orthorhombic Tl2Ga2SeTeS2 [Pma2]
functional: PET-OMAD-S (machine-learned potential)
remark: doubtful: the cell and its end members may not have kept one structure
energy of mixing from Tl2Ga2SeTe3 and Tl2Ga2SeS3 in the Pma2 structure: 15.62 meV/atom

monoclinic Tl2Ga2SeTe2S [Pm]
functional: PET-OMAD-S (machine-learned potential)
remark: doubtful: the cell and its end members may not have kept one structure
energy of mixing from Tl2Ga2SeTe3 and Tl2Ga2SeS3 in the Pma2 structure: 11.49 meV/atom

monoclinic Tl4Ga4Se2TeS5 [Pm]
functional: PET-OMAD-S (machine-learned potential)
remark: doubtful: the cell and its end members may not have kept one structure
energy of mixing from Tl2Ga2SeTe3 and Tl2Ga2SeS3 in the Pma2 structure: 8.666 meV/atom